Simulation summary

When MgZn<sub>5</sub>O<sub>6</sub> in P31m, trigonal (-1% biaxial strain in the (10-10) plane) is calculated with PBEsol, the total energy per atom referenced to zero strain is 1.404 meV atom⁻¹ and the average in-plane normal stress (+ tensile, − compressive) is -1.738 GPa.